Computed values

Calculations on Zn₃In₃Si₂TaO₁₄ (space group P321, #150) with HSE06 hybrid DFT yield a calculated direct gap Eg,dir of 3.730 eV.

Calculations on Zn₅CdSnO₈ (space group Immm, #71) with DFT (PBEsol) yield a calculated direct gap Eg,dir of 0.394 eV.

Calculations on Mg2TeO5 (space group C2/c) with HSE06 hybrid DFT yield a calculated direct gap Eg,dir of 4.550 eV.

Calculations on 4H-SiC (space group P6₃mc, #186) (+3% shear strain between [1-100] and [11-20]) with DFT (PBEsol) yield a calculated direct gap Eg,dir of 3.110 eV. Experimentally, unstrained SiC (cubic, F-43m) has a smallest direct gap of 6.0 eV (300 K).

With DFT (PBEsol), we obtain for CdMg₄O₅ (space group I4/mmm, #139) a calculated direct gap Eg,dir of 2.811 eV.

With HSE06+D3, we obtain for N₂O (space group Pnma, #62) (at 8 GPa) a calculated direct gap Eg,dir of 7.308 eV.

Calculations on chalcopyrite AgGaTe₂ with MN15 yield a calculated direct gap Eg,dir of 2.219 eV. As measured, it has a band gap of 1.32 eV (chalcopyrite, 298 K, direct).

Calculations on Cs₂LiNF₆ (space group Fm3̄m, #225) (at 3 GPa) with DFT (PBEsol) yield a calculated direct gap Eg,dir of 3.002 eV.

Calculations on TiSn₂S₆ (space group P3̄1m, #162) with HSE06 hybrid DFT yield a calculated direct gap Eg,dir of 1.166 eV.

Calculations on C₂H₃N (space group P2₁/c, #14) (at 6 GPa) with DD-r2SCANH yield a calculated direct gap Eg,dir of 9.510 eV.

Calculations on C₃ClN (space group P2₁/m, #11) (at 1.5 GPa) with rev-vdW-DF2 yield a calculated direct gap Eg,dir of 3.366 eV.

With HSE06 hybrid DFT, we obtain for Zn₃STe₂ (space group Imm2, #44) a calculated direct gap Eg,dir of 2.038 eV.